Simulation summary

PBEsol ΔSCF on r2SCAN+rVV10 geometries gives an F atom (bonded to C; F-C 1.35 Å) of intact adsorbed hexafluorobutadiene on monoclinic HfO2 (-111) surface after fluorination (18.3 × 10¹⁴ F atoms/cm²) (surface coverage 0.76 nm⁻²) (remark: its lab check passed, but had no case like this; the surface is metastable, as it has a lower form) an E_B(F 1s) (adsorbate-free surface E_vac = 0, calibrated to one experimental line) of 693.02 eV.